{"formula": "ABW-type LiZnPO4·H2O", "xc": "r2SCAN meta-GGA", "ω_max [cm⁻¹]": 3663, "highest zone-center longitudinal optical phonon frequency [cm⁻¹]": 3663, "DOS-weighted average phonon frequency ωav [cm⁻¹]": 703, "ΘD from the first moment of the phonon DOS [K]": 1348, "width of the widest forbidden frequency range between phonon bands [cm⁻¹]": 1914, "zero-point energy correction [meV atom⁻¹]": 130.7}
{"formula": "AgBS2", "sg": "P2_1, #4", "xc": "r2SCAN meta-GGA", "ω_max [cm⁻¹]": 919, "highest zone-center longitudinal optical phonon frequency [cm⁻¹]": 919, "DOS-weighted average phonon frequency ωav [cm⁻¹]": 304, "ΘD from the first moment of the phonon DOS [K]": 584, "width of the widest forbidden frequency range between phonon bands [cm⁻¹]": 224, "zero-point energy correction [meV atom⁻¹]": 56.6}
{"formula": "LiMn(SO4)(OH)", "sg": "P21/c", "xc": "r2SCAN+U", "ω_max [cm⁻¹]": 3593, "highest zone-center longitudinal optical phonon frequency [cm⁻¹]": 3593, "DOS-weighted average phonon frequency ωav [cm⁻¹]": 600, "ΘD from the first moment of the phonon DOS [K]": 1151, "width of the widest forbidden frequency range between phonon bands [cm⁻¹]": 2359, "zero-point energy correction [meV atom⁻¹]": 111.6}
{"formula": "Sc2Hf2O7", "sg": "C2/m, #12", "xc": "r2SCAN meta-GGA", "ω_max [cm⁻¹]": 999, "highest zone-center longitudinal optical phonon frequency [cm⁻¹]": 999}
{"formula": "CaSO4", "sg": "P6422", "xc": "r2SCAN meta-GGA", "ω_max [cm⁻¹]": 1231, "highest zone-center longitudinal optical phonon frequency [cm⁻¹]": 1231, "DOS-weighted average phonon frequency ωav [cm⁻¹]": 488, "ΘD from the first moment of the phonon DOS [K]": 937, "width of the widest forbidden frequency range between phonon bands [cm⁻¹]": 337, "zero-point energy correction [meV atom⁻¹]": 90.8}
{"formula": "Ca2BiAlO6", "sg": "P2_1/c, #14", "xc": "r2SCAN meta-GGA", "ω_max [cm⁻¹]": 705, "DOS-weighted average phonon frequency ωav [cm⁻¹]": 344, "ΘD from the first moment of the phonon DOS [K]": 660, "width of the widest forbidden frequency range between phonon bands [cm⁻¹]": 20, "zero-point energy correction [meV atom⁻¹]": 63.9, "isochoric specific heat capacity (298 K) [J/g·K]": 0.473}
{"formula": "Ta2FeB2", "sg": "P4/mbm, #127", "xc": "r2SCAN meta-GGA", "ω_max [cm⁻¹]": 746, "DOS-weighted average phonon frequency ωav [cm⁻¹]": 345, "ΘD from the first moment of the phonon DOS [K]": 661, "width of the widest forbidden frequency range between phonon bands [cm⁻¹]": 196, "zero-point energy correction [meV atom⁻¹]": 64.1, "isochoric specific heat capacity (298 K) [J/g·K]": 0.220}
{"formula": "Ba2HfO2S2", "sg": "I4/mmm, #139", "xc": "r2SCAN meta-GGA", "ω_max [cm⁻¹]": 632, "highest zone-center longitudinal optical phonon frequency [cm⁻¹]": 453, "DOS-weighted average phonon frequency ωav [cm⁻¹]": 211, "ΘD from the first moment of the phonon DOS [K]": 405, "width of the widest forbidden frequency range between phonon bands [cm⁻¹]": 0, "zero-point energy correction [meV atom⁻¹]": 39.2}
{"formula": "Lu3Au3Sb4", "sg": "I-43d", "xc": "r2SCAN meta-GGA", "ω_max [cm⁻¹]": 181, "DOS-weighted average phonon frequency ωav [cm⁻¹]": 101, "ΘD from the first moment of the phonon DOS [K]": 193, "width of the widest forbidden frequency range between phonon bands [cm⁻¹]": 0, "zero-point energy correction [meV atom⁻¹]": 18.7, "isochoric specific heat capacity (298 K) [J/g·K]": 0.152}
{"formula": "Y6SbO12", "sg": "R-3, #148", "xc": "r2SCAN meta-GGA", "remark": "may be too low, without LO-TO splitting", "ω_max [cm⁻¹]": 690}
{"formula": "α-cristobalite SiO2", "sg": "P41212", "observed": "Debye temperature = 475 K (cristobalite, low-temperature limit)", "xc": "r2SCAN meta-GGA", "ω_max [cm⁻¹]": 1247, "highest zone-center longitudinal optical phonon frequency [cm⁻¹]": 1247, "DOS-weighted average phonon frequency ωav [cm⁻¹]": 566, "ΘD from the first moment of the phonon DOS [K]": 1085, "width of the widest forbidden frequency range between phonon bands [cm⁻¹]": 251, "zero-point energy correction [meV atom⁻¹]": 105.2}
{"formula": "rock-salt CaSe", "sg": "Fm-3m", "observed": "zone-centre LO phonon = 220 cm⁻¹", "xc": "r2SCAN+rVV10", "ω_max [cm⁻¹]": 269, "highest zone-center longitudinal optical phonon frequency [cm⁻¹]": 269, "DOS-weighted average phonon frequency ωav [cm⁻¹]": 155, "ΘD from the first moment of the phonon DOS [K]": 297, "width of the widest forbidden frequency range between phonon bands [cm⁻¹]": 0, "zero-point energy correction [meV atom⁻¹]": 28.8}